Relaxed structures from a DFT study of an O vacancy near the interface of amorphous Al2O3 on monolayer WSe2

They can include metastable forms and reference structures, such as a clean host or a free molecule. Learned potentials proposed many of the starting structures, and made any amorphous part.

A periodic cell (Al64H8O99Se32W16, charge +1, net moment 1 μB), relaxed in r2SCAN+rVV10:
219
Lattice="13.1978 0 0 0 11.4296 0 0 0 19.3007" pbc="T T T"
Se 6.668 0.534 1.548
Se 3.36 6.227 1.544
Se 6.667 6.231 1.543
Se 5.018 9.101 1.538
Se 8.323 9.102 1.532
Se 11.619 9.105 1.546
Se 0.078 0.522 1.602
Se 3.359 0.529 1.571
Se 9.98 0.543 1.557
Se 1.711 3.381 1.597
Se 5.013 3.377 1.564
Se 8.323 3.386 1.568
Se 11.621 3.404 1.643
Se 0.054 6.228 1.572
Se 9.962 6.242 1.58
Se 1.715 9.098 1.562
W 3.369 2.43 3.247
W 6.672 2.433 3.228
W 9.961 2.434 3.248
W 1.718 5.294 3.238
W 5.015 5.289 3.218
W 8.309 5.292 3.232
W 0.057 8.136 3.22
W 3.38 8.129 3.206
W 6.67 8.145 3.2
W 9.969 8.155 3.211
W 1.725 10.998 3.247
W 5.023 11.001 3.218
W 8.323 11.008 3.206
W 11.615 10.999 3.233
W 0.075 2.43 3.28
W 11.612 5.306 3.266
Se 0.065 0.506 4.92
Se 3.385 0.521 4.907
Se 6.676 0.521 4.881
Se 9.962 0.522 4.893
Se 1.73 3.399 4.924
Se 5.029 3.39 4.9
Se 8.311 3.389 4.909
Se 11.603 3.39 4.936
Se 0.072 6.247 4.916
Se 3.377 6.238 4.892
Se 6.658 6.251 4.884
Se 9.948 6.272 4.889
Se 1.725 9.061 4.867
Se 5.024 9.092 4.873
Se 8.325 9.096 4.857
Se 11.605 9.091 4.891
H 1.629 7.946 7.057
H 2.175 10.935 7.079
H 9.707 6.299 7.427
H 7.545 8.587 7.543
O 7.058 9.418 7.704
O 1.802 10.446 7.825
O 9.621 5.459 7.908
O 1.485 2.044 7.96
O 1.525 7.599 7.961
O 9.876 10.288 8.016
O 7.063 6.236 8.149
O 4.417 7.561 8.135
O 9.207 1.137 8.161
Al 10.501 8.66 8.208
O 12.322 8.981 8.232
O 6.73 0.543 8.266
O 12.334 0.465 8.333
O 7.237 3.471 8.271
Al 8.117 10.919 8.317
O 4.418 1.973 8.395
O 11.932 3.35 8.446
O 12.087 6.154 8.379
Al 0.11 10.437 8.422
O 4.59 4.79 8.482
Al 5.5 8.985 8.528
Al 13.106 2.162 8.623
Al 5.544 3.327 8.642
Al 13.085 7.431 8.721
O 4.397 10.33 8.733
Al 10.614 0.335 8.754
Al 11.066 4.795 8.835
Al 8.111 5.032 8.783
Al 5.56 6.367 8.903
Al 5.21 0.469 9.015
Al 8.43 2.397 9.014
Al 2.922 7.342 9.026
Al 2.759 1.992 9.072
O 9.499 3.743 9.501
Al 2.657 10.278 9.504
O 2.465 5.863 9.857
O 6.125 8.095 9.881
O 10.057 8.273 9.865
O 0.839 10.134 9.995
O 2.863 0.511 10.086
Al 3.818 4.657 10.127
O 8.229 10.489 10.062
O 2.996 8.613 10.286
O 0.237 1.933 10.407
O 2.704 3.246 10.38
O 10.677 0.655 10.532
O 5.495 3.445 10.49
O 0.286 7.481 10.472
O 7.964 1.839 10.601
O 7.787 5.08 10.633
O 5.055 5.959 10.633
O 5.284 0.742 10.746
O 10.819 5.526 10.705
Al 1.184 6.069 11.115
Al 8.803 9.09 11.072
Al 9.397 4.436 11.208
Al 8.623 0.286 11.301
Al 12.246 0.987 11.293
Al 10.914 7.34 11.27
O 0.292 4.557 11.361
Al 0.143 9.308 11.398
Al 6.361 1.933 11.507
Al 1.29 2.956 11.509
Al 6.209 4.845 11.547
Al 5.968 7.846 11.57
Al 3.727 0.662 11.706
O 11.692 8.903 11.813
O 9.311 7.612 12.004
O 10.619 3.398 12.094
Al 3.005 8.253 12.08
O 7.135 9.059 12.132
Al 11.871 4.77 12.174
O 9.456 10.361 12.222
O 12.804 10.97 12.251
O 2.304 6.49 12.432
O 3.74 10.456 12.429
O 7.255 0.605 12.519
O 1.982 1.222 12.553
O 6.78 3.404 12.631
O 6.655 6.444 12.617
O 1.437 8.964 12.583
O 11.862 6.523 12.678
O 4.612 7.87 12.718
O 12.542 1.887 12.831
O 4.445 2.004 12.821
O 4.685 4.873 13.037
Al 11.029 10.137 13.047
O 2.006 3.656 13.085
O 8.969 5.171 13.075
Al 8.328 6.826 13.137
Al 0.501 0.642 13.541
Al 10.812 2.176 13.494
Al 2.856 5.26 13.724
O 8.945 2.339 13.787
Al 7.275 9.599 13.81
Al 2.93 2.08 13.928
Al 5.374 3.296 13.903
Al 8.113 3.888 13.886
O 12.293 4.282 13.853
Al 5.256 6.511 13.851
O 10.843 0.293 14
Al 7.743 1.077 14.119
Al 4.046 10.44 14.127
Al 11.946 7.231 14.274
Al 1.305 9.118 14.313
Al 0.654 3.733 14.4
O 8.055 8.047 14.404
O 11.103 8.855 14.398
O 5.663 9.975 14.707
O 0.63 10.693 14.738
O 8.065 10.889 14.728
O 6.726 4.456 14.848
O 3.472 0.55 14.884
O 6.353 1.91 14.891
O 1.105 2.028 14.859
O 3.777 6.307 14.853
O 2.991 9.189 14.889
O 3.852 3.322 14.975
O 1.55 5.134 14.994
O 0.338 7.797 14.964
O 11.125 2.459 15.226
Al 11.397 4.234 15.446
O 11.269 6.102 15.474
O 6.044 7.034 15.51
Al 10.757 0.732 15.782
O 9.553 4.326 15.909
Al 7.74 7.7 16.16
Al 10.712 9.062 16.151
O 9.018 1.286 16.308
O 13.031 3.785 16.255
Al 4.579 6.545 16.387
O 12.386 0.628 16.542
Al 5.86 10.206 16.502
O 10.052 10.595 16.545
Al 8.343 10.98 16.504
Al 0.411 1.984 16.65
Al 6.808 4.811 16.574
O 9.58 7.818 16.593
Al 0.349 10.703 16.588
Al 3.362 0.641 16.662
Al 6.255 1.855 16.666
Al 3.838 3.606 16.741
Al 1.114 5 16.716
Al 9.835 6.048 16.709
Al 3.155 9.07 16.704
Al 0.32 7.951 16.793
O 7.327 9.305 16.823
Al 9.115 2.909 16.946
O 12.292 9.215 16.915
O 5.049 4.915 17.019
O 7.957 6.071 16.963
O 1.479 9.307 17.05
O 4.178 10.5 17.025
O 6.721 0.227 17.059
O 1.65 0.649 17.078
O 4.509 1.975 17.153
O 7.314 3.198 17.222
O 2.262 3.848 17.353
O 3.931 7.738 17.383
O 0.563 6.426 17.488
O 10.788 5.475 18.068
O 10.347 2.884 18.176
H 11.654 5.873 18.221
O 12.97 2.299 18.385
H 11.974 2.465 18.38
H 10.566 3.826 18.384
H 0.206 2.938 18.972

A periodic cell (Al64H8O99Se32W16, charge +1, net moment 1 μB), relaxed in r2SCAN+rVV10:
219
Lattice="13.1978 0 0 0 11.4296 0 0 0 19.3007" pbc="T T T"
Se 6.478 0.184 1.523
Se 6.493 5.862 1.54
Se 4.827 8.748 1.523
Se 8.143 8.737 1.503
Se 3.175 0.187 1.566
Se 9.819 0.198 1.551
Se 13.089 0.192 1.598
Se 4.834 3.029 1.57
Se 8.158 3.026 1.579
Se 3.174 5.877 1.559
Se 9.787 5.861 1.598
Se 13.071 5.869 1.6
Se 1.529 8.748 1.569
Se 11.441 8.741 1.557
Se 1.541 3.042 1.655
Se 11.454 3.037 1.68
W 6.495 2.072 3.224
W 4.838 4.941 3.225
W 8.132 4.931 3.247
W 3.202 7.784 3.211
W 6.482 7.789 3.175
W 9.774 7.788 3.208
W 13.079 7.782 3.238
W 4.841 10.649 3.202
W 11.442 10.647 3.24
W 1.542 10.657 3.239
W 8.134 10.655 3.16
W 3.204 2.078 3.263
W 9.79 2.074 3.272
W 13.095 2.069 3.321
W 11.435 4.947 3.297
W 1.541 4.957 3.273
Se 8.116 8.762 4.812
Se 3.214 0.165 4.901
Se 6.5 0.158 4.867
Se 9.808 0.171 4.905
Se 4.865 3.041 4.904
Se 8.122 3.028 4.917
Se 1.569 3.05 4.947
Se 3.211 5.902 4.91
Se 6.479 5.911 4.882
Se 9.759 5.907 4.921
Se 13.091 5.903 4.947
Se 1.552 8.73 4.872
Se 4.858 8.748 4.86
Se 11.41 8.724 4.887
Se 13.07 0.142 4.954
Se 11.424 3.022 4.983
H 1.578 7.923 7.025
H 2.183 10.94 7.033
Al 10.675 0.273 7.413
O 8.999 7.754 7.516
H 8.235 8.445 7.488
O 7.13 9.498 7.699
O 9.902 10.119 7.7
H 8.47 6.948 7.771
O 1.791 10.502 7.806
O 1.489 7.561 7.935
O 9.27 1.049 8.048
O 1.445 2.026 8.001
O 4.456 7.593 8.071
O 12.35 9.167 8.104
O 7.142 6.08 8.181
O 11.574 6.776 8.207
Al 10.547 8.493 8.202
O 12.219 0.637 8.323
O 7.148 3.343 8.265
Al 8.236 10.747 8.323
O 6.843 0.578 8.401
O 4.421 1.965 8.379
Al 5.607 9.032 8.396
Al 0.084 10.626 8.42
O 12.346 3.884 8.54
O 9.647 4.518 8.502
O 4.577 4.864 8.471
Al 5.451 3.373 8.641
Al 13.084 2.354 8.658
Al 13.032 7.628 8.655
O 4.447 10.352 8.688
Al 7.979 1.895 8.777
Al 8.037 4.799 8.859
Al 11.198 5.122 8.851
Al 5.615 6.428 8.875
Al 5.223 0.476 9.035
Al 2.954 7.39 8.96
Al 2.752 2.018 9.073
Al 2.674 10.32 9.442
O 6.179 8.08 9.76
O 2.526 5.952 9.871
O 10.267 8.479 9.935
O 0.833 10.19 9.96
O 2.904 0.534 10.072
O 8.552 10.62 10.095
Al 3.858 4.732 10.156
O 2.98 8.671 10.224
O 0.189 2.069 10.42
O 2.728 3.301 10.352
O 0.092 7.398 10.389
O 8.011 1.912 10.523
O 5.487 3.509 10.469
O 5.175 5.999 10.616
O 5.334 0.781 10.749
O 7.937 4.921 10.668
O 10.917 5.662 10.68
Al 1.226 6.19 11.101
Al 8.92 9.141 11.067
Al 11.139 7.525 11.27
Al 8.825 0.464 11.362
Al 12.279 1.191 11.444
O 0.386 4.659 11.366
Al 6.415 1.986 11.518
Al 1.333 3.045 11.53
Al 9.492 4.811 11.509
Al 6.024 7.843 11.46
Al 0.189 9.663 11.506
O 10.533 1.099 11.618
Al 6.267 4.843 11.592
Al 3.759 0.723 11.7
O 9.441 7.612 11.945
O 11.766 9.153 11.939
Al 3.074 8.435 12.05
O 7.225 9.036 11.989
O 10.688 3.677 12.187
Al 12.024 4.908 12.21
O 13.053 11.239 12.228
O 2.342 6.619 12.418
O 3.744 10.477 12.385
O 7.356 0.634 12.512
O 2.096 1.345 12.542
O 9.3 10.28 12.484
O 6.815 3.424 12.622
O 6.741 6.503 12.568
O 4.682 7.945 12.618
O 1.461 9.051 12.572
O 11.967 6.673 12.684
O 4.55 2.044 12.806
O 12.717 2.113 12.922
O 4.767 4.963 13.014
O 2.107 3.767 13.07
Al 8.357 7.038 13.124
O 9.011 5.377 13.204
Al 10.928 10.161 13.232
Al 10.778 2.127 13.337
Al 0.627 0.793 13.592
Al 7.59 9.877 13.561
Al 2.914 5.38 13.693
O 8.975 2.446 13.784
Al 5.322 6.632 13.785
Al 3.059 2.179 13.915
Al 5.503 3.392 13.91
O 12.475 4.52 13.879
O 10.985 0.293 14.1
Al 7.754 1.228 14.11
Al 4.152 10.512 14.08
Al 8.412 4.07 14.216
Al 12.018 7.284 14.325
Al 1.378 9.2 14.319
Al 0.765 3.801 14.388
O 8.141 8.263 14.355
O 11.142 8.875 14.495
O 5.808 10.142 14.566
O 0.729 10.79 14.744
O 3.561 0.618 14.847
O 3.848 6.441 14.784
O 3.088 9.26 14.842
O 8.158 11.086 14.77
O 6.393 2.006 14.928
O 1.28 2.131 14.892
O 6.814 4.528 14.867
O 3.964 3.404 14.96
O 1.684 5.184 15.035
O 0.409 7.879 14.992
O 11.176 2.555 15.077
Al 11.485 4.279 15.369
O 11.269 6.137 15.471
O 6.115 7.138 15.456
Al 10.882 0.877 15.813
O 9.505 4.363 15.796
Al 7.8 7.856 16.097
Al 10.799 9.17 16.243
O 13.072 3.853 16.25
Al 4.635 6.644 16.323
Al 6.001 10.357 16.349
O 9.159 1.414 16.406
O 12.525 0.788 16.545
Al 8.456 11.124 16.533
Al 3.469 0.701 16.626
Al 6.829 4.927 16.583
O 9.63 7.938 16.604
O 10.16 10.715 16.598
Al 0.455 10.825 16.592
Al 6.309 1.962 16.699
Al 0.608 2.123 16.711
Al 3.868 3.669 16.716
Al 1.156 5.056 16.721
Al 9.868 6.178 16.687
Al 3.266 9.154 16.661
Al 0.43 8.051 16.823
O 7.41 9.434 16.8
O 8.01 6.185 16.902
O 4.317 10.567 16.941
Al 9.147 3.026 17.013
O 5.06 5.011 16.989
O 12.4 9.319 16.962
O 1.592 9.407 17.023
O 6.816 0.351 17.064
O 1.776 0.717 17.099
O 4.565 2.058 17.156
O 7.352 3.321 17.262
O 2.246 3.785 17.308
O 3.948 7.779 17.353
O 0.615 6.494 17.486
O 10.447 3.117 18.144
O 10.801 5.663 18.076
H 11.717 5.971 18.108
H 10.657 4.065 18.349
O 13.077 2.395 18.416
H 12.097 2.602 18.393
H 0.326 2.936 19.089

A periodic cell (Al64H8O99Se32W16), relaxed in r2SCAN+rVV10:
219
Lattice="13.1978 0 0 0 11.4296 0 0 0 19.3007" pbc="T T T"
Se 7.366 1.73 1.537
Se 5.699 4.584 1.52
Se 9.006 4.585 1.55
Se 4.05 7.444 1.517
Se 7.354 7.45 1.506
Se 2.392 10.324 1.546
Se 5.702 10.315 1.508
Se 4.039 1.741 1.554
Se 10.68 1.696 1.613
Se 2.385 4.584 1.556
Se 12.306 4.598 1.573
Se 0.746 7.472 1.554
Se 10.662 7.485 1.563
Se 9.026 10.33 1.555
Se 12.281 10.349 1.575
Se 0.766 1.719 1.665
W 5.704 0.782 3.199
W 9.008 0.798 3.249
W 7.341 3.637 3.198
W 10.662 3.627 3.211
W 4.057 3.653 3.215
W 2.415 6.497 3.2
W 5.705 6.492 3.182
W 8.992 6.511 3.19
W 12.298 6.509 3.227
W 0.734 9.386 3.202
W 4.064 9.351 3.178
W 7.344 9.356 3.17
W 2.427 0.78 3.252
W 12.28 0.763 3.323
W 0.746 3.665 3.263
W 10.658 9.387 3.263
Se 8.99 4.587 4.834
Se 4.07 7.456 4.845
Se 7.344 7.455 4.846
Se 4.08 1.749 4.888
Se 7.328 1.748 4.884
Se 0.777 1.752 4.933
Se 2.418 4.612 4.899
Se 5.709 4.605 4.874
Se 12.279 4.607 4.914
Se 10.626 7.446 4.894
Se 0.764 7.474 4.852
Se 2.425 10.289 4.856
Se 5.701 10.304 4.852
Se 8.983 10.342 4.893
Se 10.627 1.69 5.011
Se 12.229 10.333 5.031
H 1.339 7.255 6.984
H 2 10.297 7.036
H 9.289 5.706 7.146
Al 10.483 11.265 7.268
H 7.327 8.224 7.458
O 6.889 9.037 7.757
O 9.651 9.636 7.75
O 9.344 5.058 7.852
O 1.601 10.082 7.9
O 1.289 7.105 7.958
O 9.149 0.621 8.146
O 1.223 1.712 8.078
O 6.831 5.75 8.115
O 4.202 7.18 8.155
O 12.019 0.252 8.28
O 7.078 2.986 8.292
O 11.386 6.462 8.295
O 12.203 8.816 8.258
O 6.642 0.108 8.379
O 4.252 1.568 8.431
Al 10.511 8.213 8.36
Al 8.053 10.48 8.405
O 11.971 3.454 8.452
O 4.388 4.378 8.507
Al 5.31 8.6 8.536
Al 13.116 10.305 8.496
Al 12.816 1.973 8.661
Al 5.372 2.93 8.677
Al 12.884 7.229 8.724
Al 7.881 4.561 8.784
Al 10.814 4.675 8.84
O 4.228 9.955 8.777
Al 5.354 5.97 8.9
Al 8.332 1.912 9.004
Al 2.705 6.965 9.037
Al 5.08 0.079 9.057
Al 2.57 1.625 9.096
O 9.353 3.366 9.483
Al 2.465 9.929 9.535
O 5.948 7.667 9.847
O 2.292 5.495 9.899
O 9.823 7.958 9.917
O 2.669 0.158 10.115
O 0.627 9.868 10.057
Al 3.63 4.271 10.164
O 8.297 10.201 10.152
O 2.742 8.252 10.286
O 13.085 1.657 10.438
O 2.498 2.871 10.415
O 0.008 7.059 10.438
O 5.319 3.07 10.513
O 7.797 1.475 10.616
O 7.608 4.694 10.627
O 4.878 5.577 10.638
O 10.631 5.26 10.651
O 5.101 0.377 10.786
Al 0.992 5.736 11.128
Al 8.57 8.724 11.124
Al 9.229 4.104 11.205
Al 10.737 7.067 11.303
Al 8.553 0.012 11.445
O 0.095 4.239 11.369
Al 12.011 0.748 11.474
Al 6.198 1.574 11.519
Al 1.055 2.615 11.547
Al 5.75 7.454 11.543
Al 13.116 9.177 11.508
O 10.273 0.624 11.646
Al 6.035 4.477 11.57
Al 3.525 0.328 11.73
O 11.447 8.71 11.823
O 9.123 7.249 12.024
O 6.903 8.687 12.041
Al 2.782 7.957 12.103
O 10.45 3.191 12.159
Al 11.701 4.494 12.204
O 12.693 10.745 12.313
O 3.499 10.094 12.424
O 2.078 6.182 12.456
O 9.024 9.864 12.535
O 7.067 0.226 12.564
O 1.807 0.905 12.574
O 6.455 6.095 12.617
O 1.194 8.634 12.619
O 6.595 3.053 12.659
O 11.664 6.264 12.678
O 4.396 7.521 12.683
O 4.262 1.662 12.844
O 12.457 1.668 12.948
O 4.48 4.536 13.035
O 1.808 3.338 13.09
O 8.753 4.86 13.103
Al 8.114 6.505 13.16
Al 10.717 9.789 13.176
Al 10.513 1.705 13.363
Al 0.347 0.358 13.63
Al 7.334 9.414 13.632
Al 2.643 4.931 13.728
O 8.701 1.989 13.804
Al 5.047 6.193 13.837
Al 2.75 1.759 13.949
Al 5.183 2.98 13.916
O 12.163 4.107 13.872
Al 7.957 3.581 13.967
Al 3.886 10.104 14.117
O 10.705 11.316 14.128
Al 7.479 0.777 14.163
Al 11.762 6.876 14.324
Al 0.447 3.38 14.401
O 7.854 7.78 14.37
Al 1.113 8.796 14.362
O 10.919 8.493 14.455
O 5.531 9.722 14.63
O 3.566 5.997 14.827
O 0.463 10.379 14.794
O 7.885 10.644 14.824
O 3.283 0.21 14.888
O 6.123 1.609 14.943
O 0.991 1.716 14.922
O 6.509 4.141 14.857
O 2.818 8.855 14.887
O 3.658 3.001 14.982
O 1.381 4.769 15.032
O 0.152 7.463 15.013
O 10.895 2.143 15.101
Al 11.163 3.888 15.364
O 11.039 5.762 15.506
O 5.822 6.724 15.502
Al 10.605 0.464 15.835
O 9.295 4.011 15.854
Al 7.523 7.437 16.126
O 12.776 3.459 16.233
Al 10.53 8.761 16.207
O 8.894 1.007 16.449
Al 4.348 6.228 16.365
Al 5.722 9.945 16.407
O 12.243 0.382 16.586
Al 6.562 4.528 16.575
O 9.358 7.531 16.571
O 9.892 10.298 16.614
Al 0.172 10.419 16.636
Al 8.188 10.71 16.587
Al 3.183 0.299 16.666
Al 6.041 1.566 16.72
Al 0.312 1.735 16.749
Al 3.577 3.262 16.74
Al 0.859 4.65 16.716
Al 9.595 5.764 16.698
Al 2.985 8.753 16.706
Al 0.148 7.636 16.846
O 7.135 9.018 16.844
O 7.726 5.786 16.931
Al 8.893 2.654 16.988
O 4.782 4.591 17.01
O 12.118 8.904 16.964
O 4.034 10.166 16.994
O 1.488 0.326 17.147
O 1.309 8.999 17.066
O 6.542 11.38 17.095
O 4.291 1.658 17.173
O 7.09 2.928 17.249
O 1.94 3.365 17.31
O 3.662 7.37 17.386
O 0.353 6.082 17.509
O 10.16 2.78 18.168
O 10.459 5.344 18.168
H 11.379 5.634 18.216
H 11.662 2.286 18.302
O 12.665 2.1 18.4
H 10.334 3.742 18.37
H 13.024 2.787 18.979

A periodic cell (Al64H8O99Se32W16, charge +2), relaxed in HSE06+D3(BJ):
219
Lattice="13.1978 0 0 0 11.4296 0 0 0 19.3007" pbc="T T T"
Se 3.56 0.343 1.637
Se 6.866 0.351 1.637
Se 5.214 3.187 1.645
Se 0.239 6.034 1.646
Se 3.553 6.038 1.612
Se 6.865 6.04 1.623
Se 1.905 8.912 1.624
Se 5.207 8.92 1.604
Se 8.512 8.927 1.611
Se 11.804 8.909 1.622
Se 0.272 0.347 1.654
Se 10.174 0.368 1.676
Se 1.903 3.195 1.664
Se 8.513 3.199 1.668
Se 11.794 3.222 1.727
Se 10.149 6.047 1.673
W 0.265 2.247 3.334
W 3.561 2.243 3.302
W 6.864 2.245 3.31
W 10.155 2.275 3.344
W 1.911 5.106 3.293
W 5.205 5.104 3.279
W 8.498 5.104 3.314
W 11.802 5.121 3.343
W 0.253 7.946 3.274
W 3.568 7.944 3.257
W 6.853 7.961 3.256
W 10.148 7.963 3.282
W 1.919 10.815 3.292
W 5.213 10.814 3.282
W 8.502 10.818 3.291
W 11.84 10.801 3.292
Se 3.573 0.335 4.946
Se 6.852 0.333 4.945
Se 10.2 0.334 4.935
Se 5.208 3.209 4.949
Se 3.565 6.057 4.933
Se 6.838 6.074 4.931
Se 1.923 8.88 4.903
Se 5.205 8.901 4.914
Se 8.485 8.912 4.891
Se 11.806 8.888 4.923
Se 0.278 0.324 4.953
Se 1.926 3.213 4.964
Se 8.488 3.214 4.984
Se 11.816 3.213 4.999
Se 0.273 6.062 4.959
Se 10.135 6.075 4.968
H 1.489 7.903 7.044
H 2.058 10.914 7.058
Al 10.507 0.15 7.478
H 8.113 8.349 7.508
O 8.858 7.656 7.566
O 6.994 9.408 7.693
O 9.762 10.017 7.682
H 8.307 6.866 7.838
O 1.676 10.455 7.811
O 1.371 7.528 7.934
O 9.114 0.971 7.994
O 1.328 1.985 7.98
O 4.331 7.523 8.066
O 12.221 9.117 8.121
O 12.097 0.559 8.168
O 7.035 3.263 8.246
O 7.016 5.999 8.207
O 11.46 6.729 8.208
Al 10.419 8.397 8.227
Al 8.072 10.652 8.325
O 6.701 0.488 8.398
O 4.302 1.908 8.354
O 4.454 4.794 8.449
Al 5.47 8.958 8.396
Al 13.172 10.563 8.412
O 12.206 3.829 8.517
O 9.524 4.49 8.472
Al 12.975 2.324 8.632
Al 5.335 3.313 8.622
Al 12.916 7.581 8.663
O 4.32 10.283 8.687
Al 7.831 1.804 8.761
Al 7.919 4.716 8.868
Al 11.07 5.071 8.852
Al 5.487 6.358 8.884
Al 5.076 0.414 9.034
Al 2.835 7.326 8.961
Al 2.636 1.967 9.054
Al 2.56 10.26 9.454
O 2.403 5.881 9.847
O 6.036 8.013 9.76
O 10.164 8.428 9.948
O 2.806 0.483 10.046
O 0.71 10.151 9.957
Al 3.738 4.659 10.129
O 8.46 10.562 10.078
O 2.851 8.605 10.217
O 2.6 3.238 10.332
O 0.049 1.989 10.38
O 5.374 3.443 10.441
O 13.185 7.322 10.38
O 7.902 1.838 10.495
O 5.038 5.914 10.602
O 5.222 0.733 10.735
O 7.831 4.847 10.669
O 10.798 5.603 10.675
Al 1.113 6.108 11.083
Al 8.826 9.095 11.075
Al 11.029 7.469 11.279
Al 8.72 0.408 11.351
O 0.267 4.585 11.354
Al 12.162 1.144 11.45
Al 6.308 1.931 11.492
Al 1.212 2.967 11.524
Al 9.376 4.771 11.523
Al 5.918 7.818 11.46
Al 0.082 9.618 11.508
O 10.422 1.061 11.601
Al 6.144 4.78 11.576
Al 3.654 0.684 11.684
O 9.33 7.559 11.939
O 11.667 9.097 11.935
Al 2.942 8.32 12.034
O 7.127 9.001 11.971
O 10.57 3.638 12.199
Al 11.914 4.85 12.209
O 12.934 11.191 12.224
O 2.235 6.547 12.391
O 3.637 10.455 12.361
O 7.254 0.584 12.486
O 1.975 1.309 12.505
O 6.626 6.465 12.534
O 9.207 10.241 12.466
O 6.694 3.355 12.59
O 4.565 7.895 12.594
O 1.358 8.994 12.556
O 11.854 6.612 12.676
O 4.432 1.999 12.781
O 12.626 2.078 12.895
O 2.006 3.713 13.047
O 4.673 4.909 12.999
Al 8.233 6.996 13.108
O 8.889 5.339 13.205
Al 10.83 10.116 13.221
Al 10.665 2.085 13.331
Al 7.473 9.841 13.547
Al 0.526 0.751 13.572
Al 2.822 5.311 13.677
O 8.868 2.402 13.78
Al 5.213 6.576 13.755
Al 2.954 2.137 13.881
Al 5.402 3.334 13.884
O 12.377 4.468 13.872
Al 4.046 10.475 14.044
O 10.888 0.254 14.079
Al 7.638 1.192 14.078
Al 8.333 4.026 14.228
Al 11.913 7.236 14.309
O 8.031 8.23 14.326
Al 1.28 9.16 14.3
Al 0.669 3.75 14.363
O 11.041 8.828 14.475
O 5.705 10.11 14.526
O 0.626 10.747 14.716
O 8.05 11.056 14.742
O 3.451 0.579 14.808
O 6.724 4.46 14.841
O 3.745 6.386 14.758
O 2.987 9.222 14.809
O 6.282 1.955 14.904
O 1.172 2.08 14.863
O 3.858 3.361 14.927
O 1.581 5.131 15.002
O 0.304 7.838 14.959
O 11.081 2.506 15.064
Al 11.398 4.229 15.36
O 6.018 7.081 15.406
O 11.173 6.084 15.457
Al 10.782 0.826 15.795
O 9.419 4.308 15.793
Al 7.697 7.814 16.06
O 12.987 3.795 16.239
Al 10.7 9.12 16.218
Al 4.548 6.601 16.287
Al 5.904 10.325 16.305
O 9.077 1.364 16.407
O 12.424 0.734 16.535
Al 6.739 4.873 16.547
Al 8.356 11.083 16.499
Al 3.372 0.666 16.58
O 9.528 7.889 16.571
Al 3.174 9.117 16.62
O 10.057 10.662 16.566
Al 0.36 10.774 16.557
Al 6.216 1.921 16.671
Al 0.5 2.057 16.667
Al 3.781 3.635 16.68
Al 1.069 5.014 16.689
Al 9.761 6.13 16.656
Al 0.331 8.004 16.783
O 7.304 9.394 16.76
O 7.907 6.143 16.855
O 12.303 9.27 16.936
O 4.22 10.535 16.893
O 6.721 0.309 17.039
Al 9.068 2.972 17.017
O 4.977 4.971 16.956
O 1.496 9.356 16.982
O 1.681 0.671 17.059
O 4.47 2.021 17.122
O 7.266 3.273 17.243
O 2.182 3.79 17.298
O 3.878 7.753 17.305
O 0.52 6.451 17.445
O 10.661 5.609 18.059
H 11.571 5.92 18.094
O 10.353 3.059 18.169
O 13.06 2.346 18.419
H 12.091 2.564 18.424
H 10.548 4.008 18.351
H 0.337 2.938 19.013
